crystal, system, theory, remark, result
"Si(100)-(2×1), with one Cl on each dimer atom", "etch step (*Si)2(*SiCl)SiCl + CF2(g) → (*Si)(*SiCl)SiCl-CF2-*Si (CF2 inserting into the Si-Si back bond), 1.18 nm² cell", rev-vdW-DF2//r²SCAN+rVV10, r2SCAN+rVV10 missed its lab check on barriers, "activation energy from the adsorbed state 0.29 eV; transition-state energy minus the sum of the isolated reactant energies 0.18 eV; backward activation energy Ea,b 1.54 eV; overall activation barrier ΔE‡ (largest uphill difference between any state and a subsequent one) 0.29 eV"
adsorbate-free Si(001)-(2×1), "reaction SiH2Cl2(g) → SiHCl2* + H* (dissociative adsorption) at the two atoms of one dimer (bare Ge and bare Ge), 2.36 nm² cell", HSE06-D3(BJ)//r²SCAN+rVV10, r2SCAN+rVV10 missed its lab check on barriers, "activation energy from the adsorbed state 0.58 eV; ΔE‡ measured from the infinitely separated reactants 0.01 eV; ΔE‡_rev 1.88 eV; Ea,overall (largest energy increase from any state to a later one) 0.58 eV"
α-cristobalite SiO2(101) slab terminated with OCH3 at 4.9 groups/nm², "reaction SiMe3(NMe2) → SiMe3* + NMe2* (opening one of the surface's Si-O bonds; SiMe3(NMe2) = (dimethylamino)trimethylsilane), 1.63 nm² cell", HSE06-D3(BJ)//r²SCAN+rVV10, "r2SCAN+rVV10 missed its lab check on barriers; a lower path may exist; a lower, reacted state exists", activation barrier from the adsorbed state 3.29 eV
amorphous Si3N4 with 4.3 NH2 and 4.3 NH per nm², "reaction N-H* + Ru(EtCp)(NC4H4) → N-Ru(EtCp)* + pyrrole (Ru(EtCp)(NC4H4) = (ethylcyclopentadienyl)(pyrrolyl)ruthenium), 1.16 nm² cell", ωB97M-V//r²SCAN+rVV10, r2SCAN+rVV10 missed its lab check on barriers; its edge-sharing tetrahedra may be unusually reactive; one patch of a glass that a learned potential made; the slab has a lower form, "activation barrier from the adsorbed state 1.55 eV; transition-state level, with the zero of energy at the separated reactants 0.49 eV"